Simulation summary

Crystal; Symmetry; System; Functional; Remark; Surface energy γ [J m-2]
Ag2BiSbSe4(110); Imma; 11.4 Å film; PET-MAD-S 1.6 (machine-learned potential); -; 0.24
Co3Ga2Al2(10-11); R-3m; 10.2 Å film; PBEsol; -; 2.13
Sc4IrNi2(0001); R-3m; 14.4 Å film; LDA; doubtful: it includes the strain energy of another functional's geometry; 1.15
Au3Ga2Al(001); Pmmn; 5.2 Å film; HSE06; doubtful: it includes the strain energy of another functional's geometry; 0.65
VRu3; P63/mmc; (10-10) surface, 14.0 Å film; r²SCAN; -; 2.54
WMo2Si6(010); Fmmm; 7.8 Å film; HSE06; doubtful: it includes the strain energy of another functional's geometry; 2.69
SrMg2P2O8; P-3; (10-11) surface, 3.9 Å film; HSE12s; doubtful: it includes the strain energy of another functional's geometry; 0.59
Fe4Co3PtNi2(010); Amm2; 7.2 Å film; MACE-MPA-0 (machine-learned potential); -; 2.30